The band of the antisymmetric stretch of H bonded to Hf and Si (the lower in wavenumber of 2 such; one mode per cell) at the reacting site after the step O-H* + SiH3(NSi2H6) → O-SiH3* + disilazane on hydroxylated monoclinic HfO2(-111), with 2.3 terminal OH and 2.3 bridging OH per nm² (1.3 nm² cell) was studied in rev-vdW-DF2 (remark: not checked against measurements; the product may have lower forms), where its infrared intensity I⊥ (per cell, field perpendicular to the surface plane) equals 82 km/mol.
Within HSE06, P on Si's site next to P on Si's site in HfSiO4 (I41/amd) (charge +1, spin 1/2, about C1 symmetry, nucleus: O with 1 P at 1.68 Å and 2 Hf at 2.13 to 2.15 Å, 1.68 Å from the atom with the most spin) (remark: this charge is never the stable one) is found to have a p-projected spin magnetization within the atom's PAW sphere of 0.123 electrons.
gaseous PtCl(CO)2 (name: dicarbonylchloroplatinum) was studied in G0W0@ωB97X-D3(BJ)//ωB97X-D3(BJ) (remark: not checked against measurements), where its EB of occupied level 1 (numbered from the HOMO, degenerate levels grouped) equals 8.7 eV, its EB of occupied level 2 (numbered from the HOMO, degenerate levels grouped) equals 10.1 eV, its EB of occupied level 3 (numbered from the HOMO, degenerate levels grouped) equals 10.2 eV, its EB of occupied level 4 (numbered from the HOMO, degenerate levels grouped) equals 10.4 eV, its EB of occupied level 5 (numbered from the HOMO, degenerate levels grouped) equals 10.5 eV and its EB of occupied level 6 (numbered from the HOMO, degenerate levels grouped) equals 10.8 eV.
Within HSE06-D3(BJ)//r²SCAN+rVV10, the etch step *TiF + HF(g) → *TiF-F + H (on 1 O), where F is shared with Ti (HF splitting its H-F bond) on anatase TiO2(101) with a fluorinated surface of 5.2 terminal and 5.2 bridging F per nm² (at a site with one Ti that starts bonded to O at 1.86, O at 1.93, O at 1.93, O at 1.96, O at 2.00 and F at 1.98 Å, 1.16 nm² cell) is found to have a calculated energy gap Eg of the thin slab with its surface states prior to the reaction of 4.07 eV, a vacuum-aligned HOMO level of the starting slab of -10.55 eV, a lowest unoccupied level of the slab relative to the vacuum level before reaction of -6.48 eV and a calculated band gap of the thin slab at the transition state, including surface states of 4.09 eV.
Zn2SnO4 (P4122) with H at 1.5×10²¹ cm⁻³ on 3.12% of O sites (periodic array of neutral dopants, site beside 3 Zn and 1 Sn, at the undoped r2SCAN lattice, site symmetry 1, no spin-orbit coupling) was studied in r2SCAN (remark: the same calculation in HSE06 missed its lab check; the Fermi level is uncertain), where its Fermi energy referenced to the VBM equals 3.358 eV and its absorption-edge blueshift equals 1.346 eV.
the [TiO(C2H3O2)2(OH)2]²⁻ dianion in the aqueous phase (distorted octahedral, singlet, ligand bound by 3 carboxyl O; ligand, in any protonation state: acetate) was studied in B3LYP-D4/C-PCM with no outer waters, where its bond distance from titanium to the nearest carboxyl oxygen of the ligand equals 2.210 Å, its longest Ti–O(carboxyl) bond length equals 2.343 Å, its r(Ti-oxo) equals 1.683 Å, its shortest distance from Ti to a coordinated hydroxide oxygen equals 1.892 Å and its Ti–OH bond length (max) equals 1.918 Å.
The reaction 1/2 Cl2(g) → Cl(surface) on initially unpassivated InP(110) with chlorine adsorbed to an areal density of 12.2 atoms/nm² (1.47 nm² cell) was studied in r²SCAN+rVV10 (remark: this method missed its lab check on metals; a rebuilt layer, which a real surface needn't reach), where its mean energy of reaction for raising the coverage from 10.9 per nm² to this value equals -1.66 eV.
Within PBE0-D3(BJ)/SMD//B3LYP-D4, neutral In–O bond hydrolysis in In(OH)F(H2O)–OIn(OH)2(H2O) (In2O3 cluster model) in water (3 further explicit waters, in pure water, hydrolysis) (remark: this method missed its lab check; includes the metal's uptake of water; the metal may hold too few waters; forms with a further bridge, which can be much lower, were left out) is found to have a Gibbs free energy of association of the separated reactants into the reactant complex at 25 °C of -49.0 kJ/mol, a Gibbs free energy of activation for In–O bond cleavage at 25 °C relative to the separated reactants of -19.6 kJ/mol and a G_rel of the product complex (25 °C, reference: infinitely separated reactants) of -20.2 kJ/mol.
Within r²SCAN+rVV10, the reaction Si-C + H2S → Si-SH + H-C of one molecule with one Si-C bond in H-free amorphous silicon oxycarbide with 9 at.% C (Si42C10O64 model) (at one 1.93 Å bond picked as typical, with the attacked Si bonded to 2 O and 2 C, and the leaving C to 4 Si at angles of 108°, 111° and 127° to the bond) (remark: barely checked against measurements; the glass is a bond-switching model; probably about 0.2 eV too low, to judge by coupled cluster on molecules) is found to have a TS energy (relative to the isolated molecule and bare glass) of 2.95 eV and an activation energy Ea from the lowest-energy pre-reaction state at the bond of 3.39 eV.
Within optB88-vdW//rev-vdW-DF2, the reaction CH3F* → CH3* + F* on Al/Cu-terminated η2-CuAl(001) (axes b < c < a) (remark: not checked against measurements) is found to have a reaction energy at infinite separation of the adsorbed species of -2.78 eV.
Within r2SCAN, an In atom (bonded to 6 O; 3.69 Å from the defect) at an O vacancy holding one H (charge +1; as H on metal; the missing O was bonded to 1 In, 2 Ga and 1 Zn; nearest metals Ga at 1.9 Å, In at 2.4 Å, Zn at 2.5 Å, Ga at 2.6 Å and Ga at 3.5 Å) in amorphous In-Ga-Zn-O (In:Ga:Zn = 3:2:1) (remark: not checked against measurements; a learned potential made the glass; without the cell's charged background, about 0.2 eV higher per unit of positive charge; with the core hole its sign may differ) is found to have an initial-state In 1s core-level binding energy shift relative to the In average in the defect-free film of 0.66 eV and an initial-state In 1s core-level binding energy shift relative to the same atom in the defect-free structure of 0.15 eV.
a shorted MIM capacitor with a wurtzite Al0.67Sc0.33N(0001) dielectric and Mo(110) electrodes (8 cation planes thick, ordered alloy with zigzag chains of the rarer cation, bcc Mo strained to fit the film, abrupt single-domain model, with Hf in place of all the outermost cations at its top interface, polarized away from the top interface) was studied in r²SCAN+rVV10 (remark: not checked against measurements), where its through-thickness electric field in the film (positive along P, negative against it) equals 2.7 MV/cm.
Random substitution of titanium by cobalt in titanium disilicide (TiSi2) (Fddd) (11.9 per 100 lattice sites, or 36% of the Ti sites, atoms at rest, averaged over directions) was studied in r²SCAN + Kubo-Greenwood on PBEsol geometries, where its residual resistivity ρ0 equals 227 uOhm cm and its concentration-normalised residual resistivity of the defects equals 19 μΩ cm per % of sites.
Zn_Al point defect close to the interface of amorphous Al2O3 on amorphous In3GaZn2O8 (0.3 Å into the amorphous In3GaZn2O8 from interface 1, at a site bonded to 5 O) was studied in HSE06 (remark: one site in one model), where its net spin moment, q = +1 equals 0.00 Bohr magnetons, its shortest interatomic distance from the Zn atom to a bonded neighbour, O, charge state +1 equals 1.965 Å and its atomic charge of Zn in the intrinsic atomic orbital basis, charge state +1 equals 1.54 e.
Within r²SCAN+rVV10, the etch step (*Ge)GeF3 + F(g) → *Ge• + GeF4(g) (F• breaking the last Ge-Ge back bond) on Ge(111) with one H bonded to every outermost Ge atom (1.25 nm² cell) (remark: its electronic state is in doubt) is found to have a ZPVE correction to ΔE_rxn (separated products relative to separated reactants) of 0.05 eV.
Within r²SCAN ΔSCF on r²SCAN+rVV10 geometries, an F atom (bonded to Ta, and to Ir of the surface; one of 2 alike) of intact adsorbed TaF5 on Ir(111) with one fcc-bound O atom per four top-layer Ir atoms (2×2 periodicity) (coverage 0.98 per nm²) (remark: its lab check passed, but had no case like this; a bond of the surface opens) is found to have an EB(F 1s) (EF = 0, calibrated to one experimental line) of 683.61 eV.
Within rev-vdW-DF2, SiH2I adsorbed on Si-terminated CoSi2(111) precovered with 1.8 PF3 per nm² (1.12 nm² cell) is found to have a shortest Si–Co bond length between adsorbate and surface of 2.32 Å, a minimum Si(ads)-Si(surf) bond distance of 2.82 Å, an intra-adsorbate Si–H bond length of 1.50 Å and an intra-adsorbate Si–I bond length of 2.55 Å.
A Ta atom occupying a Ga lattice site (TaGa) in Ga3AlP4 (P-43m) (an ordered alloy) was studied in r²SCAN with HSE06 band edges (remark: a charge may not be stable), where its lowest stable net charge equals -1 e.
A Zr atom (bonded to 4 Cl, and to 2 F of the surface) of intact adsorbed ZrCl4 on F-covered AlN(0001) (3 F per 4 topmost Al) (coverage 1.00 per nm²) was studied in HSE06 ΔSCF on r²SCAN+rVV10 geometries (remark: not checked against measurements; the slab has an unscreened polarization field; a bond of the surface opens; less sure for a transition metal in a compound), where its Zr 3d5/2 XPS peak shift in binding energy, referenced to Zr with 4 bonded Cl neighbours in ZrCl4 vapour equals -0.09 eV.
The ligand transfer F* + SiHCl(CH3)2 → H* + SiFCl(CH3)2, which hands H to a top Zr atom (originally bonded to 6 F) on (100) crystal plane of beta-phase ZrF4, as a surface (1.54 nm² cell) was studied in r²SCAN+rVV10 (remark: this method missed its lab check on barriers; a lower path may exist), where its E(TS) − E(adsorbed state) equals 0.91 eV, its energy of the TS referenced to the separated reactants equals 0.21 eV, its activation energy of the reverse reaction, measured from the adsorbed products equals 0.35 eV and its overall barrier including desorption (largest rise from any state to a later one) equals 1.70 eV.
A defect pair of H at an interstitial site and H at an interstitial site (H_i–H_i) in beta-silicon carbide (3C polytype, charge 0, Cs symmetry, atom: the defect's H nearest to C, with 1 C and 1 Si as neighbours) was studied in r2SCAN, where its angle at the hydrogen atom between its bonds to C and Si equals 167 degrees.
Within HSE06-D3(BJ)//r²SCAN+rVV10 with a CCSD(T) cluster correction, the etch step (*O)SiF3 + HCl(g) + NH3(g) → *OH + NH3(g) + SiClF3(g) (HCl breaking the last Si-O back bond, with NH3 as the proton's relay; once the site has reacted with 2 HF) on α-cristobalite SiO2(101) with 4.9 single silanols per nm² (1.63 nm² cell) (remark: r2SCAN+rVV10 missed its lab check on barriers; a higher saddle may lie on the way; a proton is already shared or passed in the adsorbed state; the saddle covers only a later part of the step) is found to have an E_act (adsorbed reactants → TS) of 1.66 eV.
Within PBEsol ΔSCF on r²SCAN+rVV10 geometries, a surface Cu atom (bonded to H and 9 Cu, and to Si of the adsorbate; level with the adsorbate-free surface's top heavy atom; one of 2 alike) beside intact adsorbed SiH3(NMe2) on adsorbate-free Cu (111) facet (coverage 1.14 per nm²) (remark: its lab check passed, but had no case like this) is found to have an EB(Cu 2p3/2) (EF = 0, calibrated to one experimental line) of 933.39 eV and a XPS chemical shift of Cu 2p3/2 from the substrate component of 0.58 eV.
An In atom (neighbours O at 2.06, 2.07, 2.16, 2.23 and 2.31 Å; nearest metal Zn at 3.20 Å; 3.67 Å from the defect) at an O vacancy (charge +2; the missing O was bonded to 2 In and 2 Zn; nearest metals Zn at 2.1 Å, Zn at 2.2 Å, In at 2.3 Å, In at 2.8 Å and In at 3.3 Å) in amorphous indium-zinc oxide (1:1 In:Zn) was studied in r2SCAN (remark: such values missed their lab check, which had only other elements; a learned potential made the glass), where its ¹¹⁵In NMR quadrupolar coupling parameter C_Q equals 241 MHz and its electric-field-gradient (EFG) asymmetry η equals 0.60.